Simulation summary

HSE06 run on wurtzite GaN in P63mc, B on Ga's site next to interstitial N, charge 0, spin 1/2, about Cs symmetry, nucleus: Ga with 4 N at 1.92 to 1.94 Å, 2.97 Å from the atom with the most spin (remark: the isotropic part lacks core polarization) finished: principal ⁶⁹Ga hyperfine value (smallest in size) = -34.3 MHz, principal ⁶⁹Ga hyperfine value (middle in size) = -35.7 MHz, principal ⁶⁹Ga hyperfine value (largest in size) = -37.3 MHz